When the vacancy-As pair (Va_Ga–As_Ga) in gallium arsenide (spin magnetic moments of 1 and 0 μB in charge states 0 and -1, respectively) is calculated with DD-r2SCAN (remark: from an extrapolated curve; such values missed their lab check), the ΔE_rel at q = 0, initial geometry q = -1 is 0.12 eV and the Huang–Rhys factor on the q = 0 potential energy surface, starting from the q = -1 structure is 9.9.

We ran DFT (r2SCAN) on C on O's site next to interstitial Li in α-quartz SiO2 (P3221) (net spin 2 μB at charge +1 and 1 μB at charge 0, in a metastable form at charge +1) (remark: the pair isn't bound at some charges; from an extrapolated curve; such values missed their lab check) and found that its ΔE_rel at q = +1, initial geometry q = 0 is 1.00 eV and its Huang–Rhys factor on the q = +1 potential energy surface, starting from the q = 0 structure is 18.

We ran HISS on interstitial C in monoclinic ZrO2 (P21/c) (net spin 1 μB at charge -3 and 0 μB at charge -4, in a metastable form at charge -4) (remark: one charge is never the lowest (negative U); the same atoms are lower as another defect; such values missed their lab check) and found that its ΔE_rel at q = -3, initial geometry q = -4 is 1.60 eV, its Huang–Rhys factor on the q = -3 potential energy surface, starting from the q = -4 structure is 61, its effective phonon energy at charge -3, -3/-4 configuration coordinate is 23 meV, its ΔE_rel at q = -4, initial geometry q = -3 is 1.27 eV, its Huang–Rhys factor on the q = -4 potential energy surface, starting from the q = -3 structure is 51 and its effective phonon energy at charge -4, -3/-4 configuration coordinate is 21 meV.

When the Zn-Ga pair (Zn_Ga–Ga_Zn) in IGZO (P2/m) (no cation disorder, net spin moment 1 μB in charge state +1 and 0 μB in charge state 0, charge state 0 being a metastable configuration) is calculated with hybrid DFT (HSE06) (remark: from an extrapolated curve; such values missed their lab check), the ΔE_rel at q = +1, initial geometry q = 0 is 0.62 eV and the Huang–Rhys factor on the q = +1 potential energy surface, starting from the q = 0 structure is 19.

We ran DD-r2SCAN on a vacancy of Ge next to interstitial O in diamond-cubic Ge (Fd-3m) (net spin 1 μB at charge -1 and 0 μB at charge -2) (remark: such values missed their lab check) and found that its ΔE_rel at q = -1, initial geometry q = -2 is 0.12 eV, its Huang–Rhys factor on the q = -1 potential energy surface, starting from the q = -2 structure is 9.6, its effective phonon energy at charge -1, -1/-2 configuration coordinate is 13 meV, its ΔE_rel at q = -2, initial geometry q = -1 is 0.12 eV, its Huang–Rhys factor on the q = -2 potential energy surface, starting from the q = -1 structure is 9.6 and its effective phonon energy at charge -2, -1/-2 configuration coordinate is 12 meV.

When the H-Li pair (Hᵢ–Li_Ga) in β-gallium oxide (4-coordinate Ga site, mean Ga–O bond length 1.84 Å, spin-only moments 2 μB (charge +1) and 1 μB (charge 0)) is calculated with hybrid DFT (HSE06) (remark: such values missed their lab check), the ΔE_rel at q = +1, initial geometry q = 0 is 1.12 eV, the Huang–Rhys factor on the q = +1 potential energy surface, starting from the q = 0 structure is 26, the effective phonon energy at charge +1, +1/0 configuration coordinate is 37 meV, the ΔE_rel at q = 0, initial geometry q = +1 is 1.26 eV, the Huang–Rhys factor on the q = 0 potential energy surface, starting from the q = +1 structure is 27 and the effective phonon energy at charge 0, +1/0 configuration coordinate is 42 meV.

When Ca at the In position in bixbyite indium oxide (6-coordinate In site, mean In–O bond length 2.18 Å, spin-only moments 1 μB (charge 0) and 0 μB (charge -1)) is calculated with hybrid DFT (HSE06) (remark: the same atoms are lower as another defect; from an extrapolated curve; such values missed their lab check), the ΔE_rel at q = 0, initial geometry q = -1 is 0.87 eV and the Huang–Rhys factor on the q = 0 potential energy surface, starting from the q = -1 structure is 31.

We ran DFT (r2SCAN) on N at the O position in anatase titanium dioxide (I4₁/amd) (μ_tot(q = +1) = 0 μB, μ_tot(q = 0) = 1 μB, q = +1 in a metastable atomic configuration) (remark: one charge is never the lowest (negative U); a lower electronic state was found; such values missed their lab check) and found that its ΔE_rel at q = +1, initial geometry q = 0 is 0.54 eV, its Huang–Rhys factor on the q = +1 potential energy surface, starting from the q = 0 structure is 11, its effective phonon energy at charge +1, +1/0 configuration coordinate is 35 meV, its ΔE_rel at q = 0, initial geometry q = +1 is 0.74 eV, its Huang–Rhys factor on the q = 0 potential energy surface, starting from the q = +1 structure is 14 and its effective phonon energy at charge 0, +1/0 configuration coordinate is 43 meV.

We ran HISS on a substitutional Ir atom in cubic diamond (carbon) (spin magnetic moments of 1 and 0 μB in charge states 0 and -1, respectively) (remark: such values missed their lab check) and found that its ΔE_rel at q = 0, initial geometry q = -1 is 0.24 eV, its Huang–Rhys factor on the q = 0 potential energy surface, starting from the q = -1 structure is 9.2, its effective phonon energy at charge 0, 0/-1 configuration coordinate is 26 meV, its ΔE_rel at q = -1, initial geometry q = 0 is 0.28 eV, its Huang–Rhys factor on the q = -1 potential energy surface, starting from the q = 0 structure is 9.8 and its effective phonon energy at charge -1, 0/-1 configuration coordinate is 29 meV.

When S on N's site next to Sn on Ga's site in wurtzite GaN (P63mc) (net spin 0 μB at charge +2 and 1 μB at charge +1, in a metastable form at charge +2) is calculated with DD-r2SCAN (remark: the pair isn't bound at some charges; such values missed their lab check), the ΔE_rel at q = +2, initial geometry q = +1 is 0.93 eV, the Huang–Rhys factor on the q = +2 potential energy surface, starting from the q = +1 structure is 33, the effective phonon energy at charge +2, +2/+1 configuration coordinate is 25 meV, the effective phonon energy at charge +1, +2/+1 configuration coordinate is 26 meV and the free-to-bound emission linewidth at 0 K (hole capture in charge state +1) is 0.42 eV.

We ran DFT (r2SCAN) on Si at the Y position in cubic yttrium oxide (Y site in a shell of 6 O, mean radius 2.28 Å, charge states -1 and -2 with net moments of 0 μB and 1 μB respectively, the -2 state being metastable) (remark: it has rearranged away from the named sites; one charge would lose its carrier to a band; such values missed their lab check) and found that its ΔE_rel at q = -1, initial geometry q = -2 is 1.20 eV, its Huang–Rhys factor on the q = -1 potential energy surface, starting from the q = -2 structure is 33, its effective phonon energy at charge -1, -1/-2 configuration coordinate is 32 meV and its effective phonon energy at charge -2, -1/-2 configuration coordinate is 30 meV.

We ran HISS on the C-C pair (C_Si–C_Si) in silicon (spin magnetic moments of 1 and 0 μB in charge states -1 and -2, respectively) (remark: the pair isn't bound at some charges; such values missed their lab check) and found that its ΔE_rel at q = -1, initial geometry q = -2 is 0.16 eV, its Huang–Rhys factor on the q = -1 potential energy surface, starting from the q = -2 structure is 4.3, its effective phonon energy at charge -1, -1/-2 configuration coordinate is 38 meV, its ΔE_rel at q = -2, initial geometry q = -1 is 0.18 eV, its Huang–Rhys factor on the q = -2 potential energy surface, starting from the q = -1 structure is 4.2 and its effective phonon energy at charge -2, -1/-2 configuration coordinate is 41 meV.